At the HSE06 level, the (112̄0) surface of GaNiV [P6₃/mmc] (8.2 Å film) shows a density of states within about 0.2 eV of the Fermi energy of 0.409 states/eV per atom. At the PBEsol level, a neutral vacant Sc site in Al₂NSc₆ [Fm3̄m] (36-atom cell) shows a density of states within about 0.4 eV of the Fermi energy of 0.809 states/eV per atom. At the r²SCAN level, a Mg atom occupying an Ag lattice site (4-fold site) in Ag₃Al₄Sr₂Zn [C222] (1 in 9) shows a ΔE_sub of 0.4 eV. According to HSEsol, the (110) surface of TaNb4CN4 [I4mm] (6.6 Å film) has a density of states within about 0.2 eV of the Fermi energy of 0.360 states/eV per atom. According to optB88-vdW, a Pb atom occupying a Sn lattice site (6-fold site) in RuSn₃Sr [I4mm] (1 in 15) (remark: doubtful: it includes the strain energy of another functional's geometry) has a ΔE_sub of 0.5 eV. At the r²SCAN level, a neutral P antisite on the N site (next to 2 Al and 2 In) in Al₂In₅N₂P₅ [Imm2] (28-atom cell) shows a mean outward displacement of first-shell atoms from the defect site of 0.296 Å and a maximum host-atom displacement Δr_max of 0.355 Å. At the r²SCAN level, Br₄Cs₂F₂Ir [C2/m] shows a maximum spin magnetic moment on a single atom of 0.565 Bohr magnetons. According to vdW-DF-cx, the (001) surface of Au₂TiZn₂ [Cmcm] (8.6 Å film) has a workfunction of 4.0 eV. At the r²SCAN level, the (010) surface of orthorhombic nickel monogermanide (5.1 Å film) shows a workfunction of 4.5 eV. At the r2SCAN+SOC level, a neutral Rh-on-Te antisite (site 1 of 2) in La4RhPtTe2 [P2/m] (32-atom cell, from the pure elements) (remark: doubtful: it includes the strain energy of another functional's geometry) shows a formation energy of 3.3 eV. According to HSE06+BSE, AcOBr [P4/nmm] has a refractive index at 589 nm including excitonic effects of 2.167. At the PET-MAD-S 1.6 (machine-learned potential) level, the (110) surface of AlNY₃ [Cmcm] (6.8 Å film) shows a γ_surf of 1.2 J/m^2. At the r²SCAN level, Bi substituting for Ir in RhIr2Te6 [C2/m] (1 in 12) shows a density of states within about 0.4 eV of the Fermi energy of 0.318 states/eV per atom. According to r²SCAN, a neutral Al antisite on the Pd site (12-fold site) in AlPd₂Pt [Fmmm] (32-atom cell) has a mean outward displacement of first-shell atoms from the defect site of -0.011 Å and a maximum host-atom displacement Δr_max of 0.182 Å. At the PBEsol level, the (0001) surface of Ba₃Pt₃Sr [R3̄] (12.0 Å film) shows a γ_surf of 0.4 J/m^2. At the LDA level, a neutral Sc vacancy (15-fold site) in Sc5Si3 [P63/mcm] (32-atom cell) shows a density of states within about 0.4 eV of the Fermi energy of 0.779 states/eV per atom.